Calculated properties

Within DFT-HSE06, the S–H complex (S_C–Hᵢ) in cubic diamond (carbon) (charge 0, spin 1/2, about Cs symmetry, nucleus: C with 3 C at 1.51 to 1.54 Å and 1 S at 1.78 Å, 1.78 Å from the atom with the most spin) is found to have a ¹³C Fermi contact term a of 147 MHz, a b(¹³C) (where A∥ = a + 2b) of 9.81 MHz, a spin-up minus spin-down electron count in the atom's Voronoi cell of 0.089 electrons, an integrated s spin density inside the atomic PAW sphere of 0.020 electrons and a p-orbital spin population in the atom's PAW sphere of 0.053 electrons. Within ωB97M-V//ωB97X-D3(BJ), the pre-reactive complex for the protonolysis reaction MoBr₄ + HCOOH → Mo(HCOO)Br₃ + HBr in the gas phase (spin triplet) (remark: not checked against measurements) is found to have a 298 K enthalpy referenced to the isolated reactants of -61.9 kJ mol⁻¹. An As atom occupying an O lattice site in zinc oxide (spin magnetic moments of 0 and 1 μB in charge states +5 and +4, respectively, metastable in charge state +5) was studied in DFT-r2SCAN (remark: it has rearranged away from the named sites; one charge is never the lowest (negative U); the same atoms are lower as another defect; an unsure charge correction), where its configuration-coordinate difference ΔQ between the q = +5 and q = +4 equilibrium geometries equals 12.54 amu^½ Å and its maximum atomic displacement between charge states +5 and +4 equals 1.18 Å. An In atom (bonded to 4 O at 2.04 to 2.20 Å and 2 F at 2.30 to 2.37 Å; bonded to the added F; 4.4 Å into the amorphous In2O3 from the interface) at an O vacancy with added 2 F (charge 0; 5.5 Å into the amorphous In2O3 from the interface) in a stack of amorphous HfO2 on amorphous In2O3 was studied in r2SCAN ΔSCF on HSE06 geometries (remark: atoms' shifts narrowly missed their lab check; one small model of the interface; includes a wider rearrangement of the stack), where its In 3d BE shift vs. the same atom without the defect equals 0.30 eV. Zn in fcc Rh: grain-boundary diffusion, Σ9 (221)[11̄0] symmetric tilt was studied in RPBE (remark: the same calculation in r2SCAN missed its lab check), where its segregation energy from the energetically most favorable site in bulk rhodium (negative if exothermic) equals -0.11 eV. Within rev-vdW-DF2 with HSE06 band edges, Pt on Al's site in ScAl7N8 (space group Cm) (an ordered alloy, on the 2a site with 4 N neighbours at a mean 1.91 Å, with the pure elements as reservoirs) (remark: not checked against measurements) is found to have a defect formation energy E^f for a mid-gap Fermi level of 6.96 eV and a ground-state defect charge for EF − EV = Eg/2 of 0.00 e. Within r2SCAN+rVV10, a loss peak (mostly the O-H stretch of weakly hydrogen-bonded OH bonded to Si; the lower in wavenumber of 2 such) in the infrared difference spectrum (after less before, reacting groups only, field normal to the surface, 20 cm-1 line width) of the step O-H* + BCl3 → O-BCl2* + HCl on α-cristobalite SiO₂(101) with a single-silanol density of 4.9 nm⁻² (cell area 1.6 nm²) (remark: such values missed their lab check in r2SCAN+rVV10; the product may have lower forms) is found to have a harmonic frequency ω of 3713 1/cm. An O atom (neighbours Ga at 1.88 Å (which has 4 O), Ga at 1.97 Å (2 O), In at 2.12 Å (5 O), Zn at 2.31 Å (4 O); 2.64 Å from the defect) at an O vacancy holding one H (charge 0; as H on metal; the missing O was bonded to 1 In, 1 Ga and 1 Zn; nearest metals Ga at 2.1 Å, Zn at 2.2 Å, In at 2.5 Å, Zn at 3.0 Å and Zn at 3.5 Å) in amorphous In-Ga-Zn oxide (In:Ga:Zn = 4:2:3) was studied in DFT-r2SCAN (remark: a learned potential made the glass; it may ionize in a larger cell; this form is never the stable one in HSE06), where its local s spin magnetization inside the PAW sphere equals 0.004 electrons and its p-orbital spin population in the atom's PAW sphere equals 0.045 electrons. Within DFT-HSE06, O added to a threefold-coordinated Si atom (bonded to three C) near the interface of SiO₂ with the polar surfaces of 4H-SiC (model 3) (0.7 Å into the 4H-SiC from its (0001) silicon-face interface with SiO₂ (interface 1)) (remark: one site in one model; a lower structure may be missing; the passivant also bonds to other atoms; the defect moves or rebonds away from this site; this method missed its lab check) is found to have a +1/0 CTL referenced to the 4H-SiC VBM of 0.09 eV. Ba-doped tetragonal (P42/nmc) HfO₂ with Ba on 6.25% of cation sites and compensating vacancies on 3.12% of O sites (epitaxially strained to the (001) plane of the polar phase at 0% biaxial strain, in its own lowest-energy orientation, single Hf₃₀Ba₂O₆₂ SQS) was studied in DFT-r2SCAN (remark: the same calculation in r2SCAN+rVV10 missed its lab check; the tetragonal cell is distorted, and is tetragonal only on average), where its ΔE vs. polar Pca21 film equals 21.0 meV per formula unit. A Ti atom (bonded to 4 I, and to O of the surface) of intact adsorbed TiI4 on OH- and H-passivated Si(100)-2×1 (one of each per dimer, OH lining one side of the row and H the other) (adsorbed at a surface density of 0.85 × 10¹⁴ per cm²) was studied in r2SCAN on r2SCAN+rVV10 geometries (remark: the surface is metastable, as it has a lower form), where its ground-state partial charge on Ti from Bader analysis equals 1.72 e. Within r2SCAN with semicore states, a Ga atom (bonded to 4 O at 1.81 to 1.89 Å) (the lower in coupling of 2 such) in In-Ga-O in the amorphous phase (In:Ga at. ratio 1:5) (quenched, defect-free, sample ID 4) (remark: such values missed their lab check; a learned potential made the glass) is found to have a ⁷¹Ga quadrupolar coupling constant C_Q of 19.2 MHz. the aqueous cleavage of the Si-N bond of Si(OSiH3)2(NH2)-NHSiH3 (a cluster model of silicon oxynitride) by water (helped by NH3) (3 further explicit waters, etchant at 1 mol/L, associative path) was studied in ωB97M-V/SMD//B3LYP-D4 (remark: this method missed its lab check), where its complexation free energy at 25 °C (reactant complex minus separated reactants) equals 28.9 kJ mol⁻¹, its ΔG‡(TS1) vs. separated reactants (Si–O formation + H transfer, 25 °C) equals 49.5 kJ mol⁻¹, its G(first intermediate, adduct) − G(separated reactants) at 25 °C equals 42.6 kJ mol⁻¹, its G_rel of the 2nd TS (H transfer, 25 °C, reference: reactants at infinite separation) equals 49.1 kJ mol⁻¹, its Gibbs free energy change from the separated reactants to the second intermediate, an adduct, at 25 °C equals -1.3 kJ mol⁻¹ and its Gibbs free energy of the third intermediate (adduct) relative to the separated reactants at 25 °C equals 18.5 kJ mol⁻¹. Within DFT-r2SCAN, an In atom (bonded to 6 O; to 5 O without the defect; 3.86 Å from the defect) at an O vacancy holding one H (charge +1; as H on metal; the missing O was bonded to 1 In and 2 Zn; nearest metals Zn at 1.9 Å, In at 1.9 Å, Zn at 1.9 Å, Ga at 3.5 Å and Ga at 3.7 Å) in amorphous indium gallium zinc oxide with an atomic ratio of In:Ga:Zn = 1:2:1 (remark: not checked against measurements; a learned potential made the glass; includes a lasting rearrangement of the glass; without the cell's charged background, about 0.2 eV higher per unit of positive charge; with the core hole its sign may differ) is found to have an initial-state chemical shift of the In 1s binding energy from its mean in the defect-free film of 0.69 eV and an initial-state contribution to the In 1s binding energy shift, referenced to the same atom with no defect present of 0.31 eV. Within DFT-HSE06, vanadium (V, which isn't a vacancy) on Ti's site in rutile TiO2 (space group P42/mnm) (charge 0, spin 1/2, about C2v symmetry, nucleus: O with 2 Ti at 1.89 Å and 1 V at 2.16 Å, 2.16 Å from the atom with the most spin) (remark: its structure isn't quite that of the measured centre) is found to have an isotropic part of the ¹⁷O hyperfine tensor of 0.64 MHz, an axial component of the ¹⁷O hyperfine tensor, (A∥ − A_iso)/2 of -0.34 MHz, a ¹⁷O CQ of -1.87 MHz, an EFG asymmetry (Vxx − Vyy)/Vzz of 0.61, a spin-up minus spin-down electron count in the atom's Voronoi cell of -0.003 electrons and a p-orbital spin population in the atom's PAW sphere of -0.005 electrons. Within DFT-r2SCAN, an In atom (bonded to 5 O and 1 H; to 6 O without the defect; 2.17 Å from the defect) at an O vacancy holding one H (charge +1; as H on metal; the missing O was bonded to 1 In, 1 Ga and 1 Zn; nearest metals Ga at 1.9 Å, Zn at 1.9 Å, In at 2.2 Å, Ga at 3.5 Å and Ga at 3.5 Å) in amorphous InGaZnO4 (cooled at 3 K/ps) (remark: such values missed their lab check, which had only other elements; a learned potential made the glass) is found to have a ¹¹⁵In NMR quadrupolar coupling parameter C_Q of 168 MHz and an electric-field-gradient (EFG) asymmetry η of 0.48.